Calculated properties

compound	system	method	remark	Bader charge of the Hf atom [e]	total Bader charge of the ligands [e]	outward displacement of the Hf atom [Å]	length of the Hf atom's shortest bond to the surface [Å]	number of the Hf atom's remaining bonds to the surface
a-HfO2 surface, F surface density 6.7 nm⁻²	top Hf atom (originally bonded to 5 F and 1 O) carrying 2 HCOO (the surface has 2 F fewer), cell area 1.19 nm²	r²SCAN+rVV10	one patch of a glass that a learned potential made; the surface is metastable, as it has a lower form	2.82	-1.44	0.06	1.95	5